Simulation summary

cobalt–CH3C(O)CC(CH3)O fragment on the Co/Si-terminated CoSi2(110) surface; rev-vdW-DF2; shortest bond from adsorbate Co to surface Si: 2.35 Å; shortest bond from adsorbate Co to surface Co: 2.59 Å; shortest bond from adsorbate O to surface Si: 1.73 Å; shortest bond from adsorbate C to surface Co: 2.06 Å; longest C-C bond length within the adsorbate: 1.50 Å; longest C-O bond length within the adsorbate: 1.37 Å
Co(CH2CHCH2)(CO)3 adsorbed on the mixed cobalt/silicon-terminated (100) face of CoSi already covered with 5.1 CH3 species per square nanometer, 1.56 nm² surface supercell; rev-vdW-DF2; shortest bond from adsorbate Co to surface Si: 2.39 Å; shortest bond from adsorbate Co to surface Co: 2.73 Å; shortest bond from adsorbate C to surface Co: 1.78 Å; shortest bond from adsorbate C to surface Si: 2.12 Å; shortest bond from adsorbate O to surface Co: 2.02 Å; longest Co-C bond length within the adsorbate: 2.24 Å